First-principles data

We ran r²SCAN on monoclinic Y₂Co₂Cu (C2/c, no. 15) and found that its per-atom electron population of the occupied Y(4d) states is 2.2, its centre of gravity of the occupied Y 4d states with respect to the Fermi energy is -2.11 eV, its per-atom electron population of the occupied Co(3d) states is 7.9, its centre of gravity of the occupied Co 3d states with respect to the Fermi energy is -1.97 eV, its per-atom electron population of the occupied Cu(3d) states is 9.7 and its centre of gravity of the occupied Cu 3d states with respect to the Fermi energy is -3.26 eV.
When triclinic Al(SO₄)(OH)·3H₂O (P-1, no. 2) is calculated with r2SCAN+rVV10, the per-atom electron population of the occupied Al(3p) states is 0.7, the centroid of the occupied Al 3p PDOS (E_VBM = 0) is -4.99 eV, the per-atom electron population of the occupied H(1s) states is 0.4, the centroid of the occupied H 1s PDOS (E_VBM = 0) is -6.88 eV, the per-atom electron population of the occupied S(3p) states is 1.2 and the centroid of the occupied S 3p PDOS (E_VBM = 0) is -5.79 eV.
We ran r²SCAN on MgNbTeO6 (P-31c) and found that its per-atom electron population of the occupied Nb(4d) states is 2.5, its centre of gravity of the occupied Nb 4d states with respect to the Fermi energy is -5.58 eV, its per-atom electron population of the occupied Te(5s) states is 1.1, its centre of gravity of the occupied Te 5s states with respect to the Fermi energy is -9.60 eV, its per-atom electron population of the occupied Te(5p) states is 1.4 and its centre of gravity of the occupied Te 5p states with respect to the Fermi energy is -7.45 eV.
We ran r²SCAN on Gd4RuCd (F-43m) and found that its per-atom electron population of the occupied Gd(5d) states is 2.2, its centre of gravity of the occupied Gd 5d states with respect to the Fermi energy is -1.53 eV, its per-atom electron population of the occupied Gd(4f) states is 7.0, its centre of gravity of the occupied Gd 4f states with respect to the Fermi energy is -5.35 eV, its per-atom electron population of the occupied Ru(4d) states is 7.5 and its centre of gravity of the occupied Ru 4d states with respect to the Fermi energy is -2.07 eV.
We ran r²SCAN on Ruddlesden-Popper NaYTiO₄ (Pbcm, no. 57) and found that its per-atom electron population of the occupied Y(4d) states is 1.2, its centroid of the occupied Y 4d PDOS (E_VBM = 0) is -2.21 eV, its per-atom electron population of the occupied Ti(3d) states is 2.0, its centroid of the occupied Ti 3d PDOS (E_VBM = 0) is -3.04 eV, its per-atom electron population of the occupied O(2p) states is 5.0 and its centroid of the occupied O 2p PDOS (E_VBM = 0) is -1.94 eV.
We ran r2SCAN+U on rhombohedral Ni₃VSb₂(PO₄)₆ (R3, no. 146) and found that its per-atom electron population of the occupied Ni(3d) states is 8.2, its centroid of the occupied Ni 3d PDOS (E_VBM = 0) is -2.50 eV, its per-atom electron population of the occupied V(3d) states is 2.9, its centroid of the occupied V 3d PDOS (E_VBM = 0) is -4.89 eV, its per-atom electron population of the occupied Sb(5s) states is 1.6 and its centroid of the occupied Sb 5s PDOS (E_VBM = 0) is -6.86 eV.
We ran r²SCAN on orthorhombic LaHfFe₁₀ (Pmmm, no. 47) and found that its per-atom electron population of the occupied La(5d) states is 2.7, its centre of gravity of the occupied La 5d states with respect to the Fermi energy is -2.36 eV, its per-atom electron population of the occupied La(4f) states is 0.2, its centre of gravity of the occupied La 4f states with respect to the Fermi energy is -1.56 eV, its per-atom electron population of the occupied Hf(5d) states is 3.0 and its centre of gravity of the occupied Hf 5d states with respect to the Fermi energy is -2.46 eV.
When orthorhombic YSc₂P₃ (Immm, no. 71) is calculated with r²SCAN, the per-atom electron population of the occupied Y(4d) states is 2.1, the per-atom electron population of the occupied Sc(3d) states is 1.7, the per-atom electron population of the occupied P(3p) states is 4.1 and the centre of gravity of the occupied P 3p states with respect to the Fermi energy is -2.42 eV.
We ran r2SCAN+U on monoclinic Rb₂NpO₂F₄ (C2/m, no. 12) and found that its per-atom electron population of the occupied O(2p) states is 4.4, its centroid of the occupied O 2p PDOS (E_VBM = 0) is -2.34 eV, its per-atom electron population of the occupied F(2p) states is 5.6 and its centroid of the occupied F 2p PDOS (E_VBM = 0) is -2.72 eV.
We ran r²SCAN on monoclinic PbGdF₅ (C2/c, no. 15) and found that its per-atom electron population of the occupied Gd(4f) states is 7.1, its centroid of the occupied Gd 4f PDOS (E_VBM = 0) is -1.23 eV, its per-atom electron population of the occupied F(2p) states is 5.6 and its centroid of the occupied F 2p PDOS (E_VBM = 0) is -2.19 eV.
When rhombohedral NbZn₃Ga₃ (R-3m, no. 166) is calculated with r²SCAN, the per-atom electron population of the occupied Ga(4p) states is 2.4 and the centre of gravity of the occupied Ga 4p states with respect to the Fermi energy is -4.24 eV.
We ran r²SCAN on monoclinic La₄Sn₅Si₂ (P2/m, no. 10) and found that its per-atom electron population of the occupied Sn(5p) states is 2.6, its centre of gravity of the occupied Sn 5p states with respect to the Fermi energy is -2.55 eV, its per-atom electron population of the occupied Si(3p) states is 2.8 and its centre of gravity of the occupied Si 3p states with respect to the Fermi energy is -3.18 eV.